First-principles data

r²SCAN gives NaLi2CrF6 [R-3] (on the lattice of NaLi2MoF6) a max. atomic spin moment ms of 2.861 μB.

r²SCAN+D3(BJ) gives C₇H₇Cl₂CuN₇ [P1̄, No. 2] (under 1.5 GPa) (remark: without LO-TO splitting) an ω_max(Γ) of 3192 cm^-1.

HSE gives Ca₃Cr₂O₇ [I4/mmm, No. 139] (remark: not the ground state; doubtful) a theoretical electronic band gap of 0.21 eV.

HSE gives Na₂HgBr₄ [Cmmm, No. 65] a theoretical electronic band gap of 2.99 eV.

HSE predicts that CaCu2Se2 [P-3m1] has a mass density of 5.418 g/cc, a mean nearest-neighbour distance of 2.593 angstrom, an a of 4.114 angstrom, a lattice parameter c of 6.797 angstrom and a mean bond length between the Se site and its 4 nearest neighbours of 2.514 angstrom.

GGA-PBEsol gives SrLuAgSSe₂ [Cmcm, No. 63] a theoretical electronic band gap of 1.31 eV.

GFN1-xTB (tight binding) predicts that Mo₃S₂Se₄ [P3m1, No. 156] (remark: doubtful: it relaxed to a cell whose proportions differ from the given one's by over 8%) has a theoretical electronic band gap of 0.33 eV.

MS1 predicts that HgMn₆Se₇ [I4̄m2, No. 119] (remark: doubtful: it includes the strain energy of another functional's geometry) has a formation energy of -0.62 eV/atom.

SevenNet-0 (machine-learned potential) predicts that Y4CoCuS2 [Amm2] has a formation energy of -1.12 eV/atom.

r²SCAN gives Ag₃AuO₆ [P1, No. 1] an atomic volume of 12.7 Å^3/atom.

GW (G₀W₀@HSE06) predicts that C₂H₄N₂Te₂ [P2₁/c, No. 14] has a theoretical electronic band gap of 2.75 eV.

r²SCAN predicts that RuRh2Al3 [P4/mmm] (remark: doubtful) has an electronic density of states near the Fermi level (within about 0.2 eV) of 0.266 states/eV per atom.

optB88-vdW predicts that In₂Ga₄Te₃S₃ [Cm, No. 8] (shear strain of +2.25% between the [010] and [001] directions) has a theoretical electronic band gap of 0.86 eV.

r²SCAN gives Al₆P₃AsSb₂ [P3m1, No. 156] a mass density of 3.349 g/cc, a mean nearest-neighbour distance of 2.434 angstrom, an a of 4.055 angstrom, a lattice parameter c of 19.96 angstrom and a mean bond length between the Al site and its 4 nearest neighbours of 2.491 angstrom.

r²SCAN gives Ag3NbS2Se2 [Cmm2] an aggregate shear-wave velocity VS of 1.548 km s⁻¹ and an elastic Debye temperature θD of 168.3 K.

HSE03 predicts that BaMgCu₂P₂ [P3̄m1, No. 164] has a theoretical electronic band gap of 0.00 eV.